Relaxed structures from a DFT study of CH3 adsorbed on Al/Rh-terminated RhAl(110) precovered with 3.0 PF3 per nm²

They can include metastable forms and reference structures, such as a clean host or a free molecule. Learned potentials proposed many of the starting structures, and made any amorphous part.

A slab (Al32CF9H3P3Rh32), relaxed in rev-vdW-DF2 with the first 32 atoms held:
80
Lattice="10.3569 0 0 -3.4523 9.7646 0 0 0 22.5" pbc="T T F"
Rh 0.863 1.221 6
Al 3.452 1.221 6
Rh 6.042 1.221 6
Al 8.631 1.221 6
Al 0 3.662 6
Rh 2.589 3.662 6
Al 5.178 3.662 6
Rh 7.768 3.662 6
Rh -0.863 6.103 6
Al 1.726 6.103 6
Rh 4.315 6.103 6
Al 6.905 6.103 6
Al -1.726 8.544 6
Rh 0.863 8.544 6
Al 3.452 8.544 6
Rh 6.042 8.544 6
Al 0 0 8.114
Rh 2.589 0 8.114
Al 5.178 0 8.114
Rh 7.768 0 8.114
Rh -0.863 2.441 8.114
Al 1.726 2.441 8.114
Rh 4.315 2.441 8.114
Al 6.905 2.441 8.114
Al -1.726 4.882 8.114
Rh 0.863 4.882 8.114
Al 3.452 4.882 8.114
Rh 6.042 4.882 8.114
Rh -2.589 7.324 8.114
Al 0 7.324 8.114
Rh 2.589 7.324 8.114
Al 5.179 7.324 8.114
Rh 0.856 1.228 10.168
Al 3.449 1.214 10.235
Rh 6.044 1.221 10.246
Al 8.634 1.234 10.239
Rh 2.628 3.64 10.227
Al 5.19 3.672 10.244
Rh 7.771 3.664 10.172
Rh -0.9 6.122 10.219
Al 1.722 6.094 10.222
Rh 4.301 6.101 10.191
Al 6.891 6.096 10.238
Rh 0.865 8.54 10.176
Rh 6.036 8.549 10.242
Al -1.727 8.56 10.235
Al 0.007 3.677 10.254
Al 3.439 8.531 10.256
Rh 2.579 0.022 12.239
Rh 6.043 4.899 12.244
Rh 9.487 2.441 12.255
Rh 0.863 4.966 12.279
Rh 2.511 7.312 12.274
Al 5.133 7.305 12.341
Al -0.043 7.369 12.349
Al 0.028 0.035 12.359
Al 1.672 2.462 12.352
Al 6.909 2.494 12.361
Al -1.704 4.854 12.391
Al 3.471 4.884 12.434
Al 1.711 9.725 12.356
Rh 7.771 0.012 12.454
Rh 4.305 2.431 12.45
Rh 7.739 7.338 12.453
C 2.345 5.651 14.144
H 1.405 5.222 14.545
H 2.387 6.704 14.49
P 7.899 0.17 14.619
P 4.15 2.274 14.609
P 7.777 7.193 14.623
H 3.167 5.141 14.681
F 2.742 2.499 15.316
F -1.781 6.016 15.334
F 9.306 0.122 15.353
F 4.517 0.932 15.371
F 7.362 1.463 15.367
F 6.428 7.014 15.436
F 4.97 3.26 15.538
F -1.973 8.368 15.486
F 3.718 8.867 15.534

A slab (Al32CF9H3P3Rh32), relaxed in rev-vdW-DF2 with the first 32 atoms held:
80
Lattice="10.3569 0 0 -3.4523 9.7646 0 0 0 22.5" pbc="T T F"
Rh 0.863 1.221 6
Al 3.452 1.221 6
Rh 6.042 1.221 6
Al 8.631 1.221 6
Al 0 3.662 6
Rh 2.589 3.662 6
Al 5.178 3.662 6
Rh 7.768 3.662 6
Rh -0.863 6.103 6
Al 1.726 6.103 6
Rh 4.315 6.103 6
Al 6.905 6.103 6
Al -1.726 8.544 6
Rh 0.863 8.544 6
Al 3.452 8.544 6
Rh 6.042 8.544 6
Al 0 0 8.114
Rh 2.589 0 8.114
Al 5.178 0 8.114
Rh 7.768 0 8.114
Rh -0.863 2.441 8.114
Al 1.726 2.441 8.114
Rh 4.315 2.441 8.114
Al 6.905 2.441 8.114
Al -1.726 4.882 8.114
Rh 0.863 4.882 8.114
Al 3.452 4.882 8.114
Rh 6.042 4.882 8.114
Rh -2.589 7.324 8.114
Al 0 7.324 8.114
Rh 2.589 7.324 8.114
Al 5.179 7.324 8.114
Rh 0.861 1.22 10.176
Al 3.445 1.213 10.242
Rh 6.021 1.233 10.215
Al -0.005 3.654 10.241
Rh 2.59 3.662 10.245
Al 5.186 3.67 10.242
Rh 7.768 3.659 10.175
Rh -0.863 6.104 10.245
Al 1.732 6.111 10.239
Rh 4.317 6.104 10.174
Al 6.9 6.093 10.242
Rh 0.863 8.546 10.174
Al 3.452 8.544 10.249
Rh 6.061 8.528 10.215
Al -1.721 8.554 10.242
Al 8.632 1.222 10.251
Rh -0.856 2.452 12.25
Rh 6.046 4.883 12.25
Rh 2.581 7.313 12.249
Rh 2.588 0.005 12.25
Rh 7.784 0.026 12.352
Al 10.35 0.013 12.378
Al 1.692 2.423 12.366
Al 6.918 2.441 12.377
Al 8.624 4.845 12.365
Al 3.491 4.906 12.363
Al 5.141 7.341 12.368
Al 0.008 7.368 12.363
Al 1.754 9.736 12.37
Rh 4.31 2.429 12.45
Rh 0.874 4.898 12.452
Rh 7.756 7.315 12.45
C 7.903 0.151 14.535
P 4.241 2.242 14.615
P 1.01 5.089 14.612
P 7.603 7.175 14.614
H 8.934 0.071 14.9
H 7.494 1.098 14.906
H 3.861 9.084 14.939
F 4.853 0.957 15.319
F 2.426 5.044 15.331
F 0.502 6.412 15.331
F 6.185 7.298 15.318
F 2.852 2.216 15.378
F 8.06 5.858 15.371
F 4.956 3.316 15.526
F -1.995 8.212 15.531
F 0.278 4.057 15.555

A slab (Al32CF9H3P3Rh32), relaxed in rev-vdW-DF2 with the first 32 atoms held:
80
Lattice="10.3569 0 0 -3.4523 9.7646 0 0 0 22.5" pbc="T T F"
Rh 0.863 1.221 6
Al 3.452 1.221 6
Rh 6.042 1.221 6
Al 8.631 1.221 6
Al 0 3.662 6
Rh 2.589 3.662 6
Al 5.178 3.662 6
Rh 7.768 3.662 6
Rh -0.863 6.103 6
Al 1.726 6.103 6
Rh 4.315 6.103 6
Al 6.905 6.103 6
Al -1.726 8.544 6
Rh 0.863 8.544 6
Al 3.452 8.544 6
Rh 6.042 8.544 6
Al 0 0 8.114
Rh 2.589 0 8.114
Al 5.178 0 8.114
Rh 7.768 0 8.114
Rh -0.863 2.441 8.114
Al 1.726 2.441 8.114
Rh 4.315 2.441 8.114
Al 6.905 2.441 8.114
Al -1.726 4.882 8.114
Rh 0.863 4.882 8.114
Al 3.452 4.882 8.114
Rh 6.042 4.882 8.114
Rh -2.589 7.324 8.114
Al 0 7.324 8.114
Rh 2.589 7.324 8.114
Al 5.179 7.324 8.114
Al 3.44 1.215 10.244
Rh 5.995 1.248 10.216
Al 8.614 1.202 10.243
Rh 0.819 1.251 10.208
Rh 2.632 3.646 10.22
Rh 7.809 3.627 10.205
Al 0.008 3.676 10.236
Al 5.19 3.676 10.244
Rh -0.906 6.137 10.207
Al 1.723 6.098 10.232
Rh 4.305 6.108 10.182
Al 6.896 6.088 10.234
Rh 0.884 8.537 10.188
Rh 6.078 8.518 10.205
Al -1.717 8.566 10.239
Al 3.447 8.541 10.256
Rh 2.584 0.018 12.236
Rh 7.763 -0.001 12.239
Rh 0.83 4.883 12.214
Rh 6.046 4.898 12.226
Rh 2.496 7.256 12.323
Al 5.128 7.329 12.344
Al 6.883 2.441 12.363
Al 1.71 2.455 12.352
Al 8.624 4.88 12.355
Al -0.021 7.35 12.373
Al 1.734 9.717 12.399
Al 6.897 9.763 12.364
Rh 9.482 2.442 12.474
Rh 4.293 2.466 12.475
Al 3.468 4.941 12.45
Rh 7.753 7.335 12.461
C 2.766 6.188 14.305
P 4.283 2.341 14.644
P 9.454 2.388 14.648
H 3.581 5.493 14.602
P 7.7 7.255 14.634
H 1.833 5.789 14.725
H 3.025 7.127 14.817
F -0.369 1.111 15.422
F 4.915 1.095 15.393
F 2.902 2.357 15.425
F 8.082 2.529 15.429
F 8.234 5.969 15.396
F 6.318 7.374 15.403
F -0.097 3.467 15.478
F 4.996 3.461 15.508
F -1.864 8.322 15.49

A slab (Al32CF9H3P3Rh32), relaxed in rev-vdW-DF2 with the first 32 atoms held:
80
Lattice="10.3569 0 0 -3.4523 9.7646 0 0 0 22.5" pbc="T T F"
Rh 0.863 1.221 6
Al 3.452 1.221 6
Rh 6.042 1.221 6
Al 8.631 1.221 6
Al 0 3.662 6
Rh 2.589 3.662 6
Al 5.178 3.662 6
Rh 7.768 3.662 6
Rh -0.863 6.103 6
Al 1.726 6.103 6
Rh 4.315 6.103 6
Al 6.905 6.103 6
Al -1.726 8.544 6
Rh 0.863 8.544 6
Al 3.452 8.544 6
Rh 6.042 8.544 6
Al 0 0 8.114
Rh 2.589 0 8.114
Al 5.178 0 8.114
Rh 7.768 0 8.114
Rh -0.863 2.441 8.114
Al 1.726 2.441 8.114
Rh 4.315 2.441 8.114
Al 6.905 2.441 8.114
Al -1.726 4.882 8.114
Rh 0.863 4.882 8.114
Al 3.452 4.882 8.114
Rh 6.042 4.882 8.114
Rh -2.589 7.324 8.114
Al 0 7.324 8.114
Rh 2.589 7.324 8.114
Al 5.179 7.324 8.114
Rh 6.034 1.229 10.188
Al 8.621 1.203 10.243
Rh 0.823 1.255 10.214
Rh 2.598 3.65 10.184
Rh 7.794 3.628 10.225
Al 0 3.675 10.239
Al 5.181 3.662 10.224
Rh -0.908 6.137 10.206
Al 1.707 6.091 10.236
Rh 4.273 6.129 10.21
Al 6.888 6.086 10.25
Rh 0.9 8.52 10.206
Rh 6.086 8.516 10.206
Al -1.716 8.566 10.243
Al 3.463 8.557 10.235
Al 3.454 1.228 10.255
Rh 2.589 0.004 12.239
Rh 0.84 4.884 12.233
Rh 5.997 4.892 12.238
Rh 4.303 9.752 12.23
Rh 4.326 2.553 12.305
Al 8.612 4.895 12.337
Al 10.349 0.019 12.36
Al 5.155 0.052 12.357
Al 1.771 2.448 12.394
Al 6.882 2.402 12.441
Al 3.401 4.904 12.359
Al 0 7.332 12.363
Al 5.18 7.323 12.357
Rh 9.476 2.454 12.465
Rh -2.593 7.332 12.477
Rh 2.573 7.337 12.46
C 5.689 2.991 14.195
P -0.774 2.521 14.632
H 4.731 2.623 14.612
H 5.839 4.019 14.568
P 2.637 7.403 14.634
H 6.457 2.351 14.671
P -2.53 7.398 14.652
F 0.61 2.38 15.392
F -1.285 3.812 15.403
F -1.144 7.307 15.416
F 4.033 7.344 15.389
F 2.049 8.65 15.415
F 7.259 8.658 15.429
F 8.783 1.464 15.5
F 1.918 6.281 15.484
F 7.07 6.296 15.499

A slab (Al32CF9H3P3Rh32), relaxed in rev-vdW-DF2 with the first 32 atoms held:
80
Lattice="10.3569 0 0 -3.4523 9.7646 0 0 0 22.5" pbc="T T F"
Rh 0.863 1.221 6
Al 3.452 1.221 6
Rh 6.042 1.221 6
Al 8.631 1.221 6
Al 0 3.662 6
Rh 2.589 3.662 6
Al 5.178 3.662 6
Rh 7.768 3.662 6
Rh -0.863 6.103 6
Al 1.726 6.103 6
Rh 4.315 6.103 6
Al 6.905 6.103 6
Al -1.726 8.544 6
Rh 0.863 8.544 6
Al 3.452 8.544 6
Rh 6.042 8.544 6
Al 0 0 8.114
Rh 2.589 0 8.114
Al 5.178 0 8.114
Rh 7.768 0 8.114
Rh -0.863 2.441 8.114
Al 1.726 2.441 8.114
Rh 4.315 2.441 8.114
Al 6.905 2.441 8.114
Al -1.726 4.882 8.114
Rh 0.863 4.882 8.114
Al 3.452 4.882 8.114
Rh 6.042 4.882 8.114
Rh -2.589 7.324 8.114
Al 0 7.324 8.114
Rh 2.589 7.324 8.114
Al 5.179 7.324 8.114
Al 3.44 1.215 10.244
Rh 5.995 1.247 10.216
Al 8.614 1.202 10.243
Rh 0.819 1.251 10.208
Rh 2.631 3.646 10.221
Rh 7.809 3.627 10.205
Al 0.008 3.676 10.236
Al 5.19 3.676 10.244
Rh -0.906 6.137 10.207
Al 1.723 6.098 10.231
Rh 4.305 6.108 10.182
Al 6.896 6.088 10.234
Rh 0.884 8.537 10.188
Rh 6.078 8.518 10.205
Al -1.718 8.566 10.239
Al 3.447 8.54 10.257
Rh 2.584 0.018 12.236
Rh 7.763 -0.001 12.239
Rh 0.83 4.885 12.215
Rh 6.047 4.898 12.226
Rh 2.494 7.254 12.322
Al 5.127 7.329 12.345
Al 6.883 2.441 12.363
Al 1.71 2.455 12.351
Al 8.624 4.88 12.355
Al -0.023 7.351 12.372
Al 1.734 9.716 12.399
Al 6.897 9.763 12.364
Rh 9.482 2.441 12.474
Rh 4.293 2.465 12.474
Al 3.47 4.939 12.451
Rh 7.753 7.334 12.461
C 2.748 6.156 14.296
P 4.282 2.34 14.643
P 9.453 2.385 14.648
H 3.577 5.482 14.605
P 7.699 7.254 14.634
H 1.821 5.738 14.71
H 2.979 7.103 14.807
F -0.365 1.109 15.421
F 4.901 1.088 15.393
F 2.901 2.369 15.424
F 8.08 2.519 15.429
F 8.221 5.962 15.395
F 6.318 7.385 15.403
F -0.103 3.466 15.48
F 5.005 3.453 15.508
F -1.856 8.312 15.491

A slab (Al32F9P3Rh32), relaxed in rev-vdW-DF2 with the first 32 atoms held:
76
Lattice="10.3569 0 0 -3.4523 9.7646 0 0 0 22.5" pbc="T T F"
Rh 0.863 1.221 6
Al 3.452 1.221 6
Rh 6.042 1.221 6
Al 8.631 1.221 6
Al 0 3.662 6
Rh 2.589 3.662 6
Al 5.178 3.662 6
Rh 7.768 3.662 6
Rh -0.863 6.103 6
Al 1.726 6.103 6
Rh 4.315 6.103 6
Al 6.905 6.103 6
Al -1.726 8.544 6
Rh 0.863 8.544 6
Al 3.452 8.544 6
Rh 6.042 8.544 6
Al 0 0 8.114
Rh 2.589 0 8.114
Al 5.178 0 8.114
Rh 7.768 0 8.114
Rh -0.863 2.441 8.114
Al 1.726 2.441 8.114
Rh 4.315 2.441 8.114
Al 6.905 2.441 8.114
Al -1.726 4.882 8.114
Rh 0.863 4.882 8.114
Al 3.452 4.882 8.114
Rh 6.042 4.882 8.114
Rh -2.589 7.324 8.114
Al 0 7.324 8.114
Rh 2.589 7.324 8.114
Al 5.179 7.324 8.114
Rh 0.821 1.249 10.21
Al 3.441 1.208 10.247
Rh 5.998 1.246 10.21
Al 8.618 1.202 10.245
Rh 2.632 3.635 10.21
Rh 7.808 3.631 10.21
Al 0.014 3.681 10.243
Al 5.19 3.677 10.246
Rh -0.902 6.134 10.21
Al 1.727 6.104 10.235
Rh 4.316 6.101 10.177
Al 6.896 6.088 10.247
Rh 0.862 8.544 10.177
Al 3.452 8.543 10.236
Rh 6.081 8.511 10.21
Al -1.716 8.56 10.246
Rh 2.587 0.007 12.244
Rh 0.872 4.895 12.227
Rh 6.049 4.882 12.244
Rh 2.589 7.323 12.247
Rh 4.309 9.756 12.23
Al 6.897 2.425 12.361
Al 1.723 2.457 12.36
Al -1.709 4.884 12.36
Al 3.443 4.927 12.425
Al 0.046 7.33 12.425
Al 5.128 7.318 12.421
Al 1.738 9.716 12.421
Al 6.892 9.751 12.361
Rh -0.863 2.44 12.469
Rh 4.315 2.443 12.462
Rh -2.587 7.323 12.462
P 4.279 2.406 14.64
P 9.452 2.381 14.649
P 7.748 7.274 14.64
F -0.351 1.107 15.411
F 4.971 1.222 15.428
F 2.889 2.364 15.401
F 8.067 2.483 15.411
F 8.173 5.949 15.4
F 6.401 7.529 15.429
F -0.134 3.469 15.492
F 4.917 3.594 15.464
F -1.702 8.271 15.464
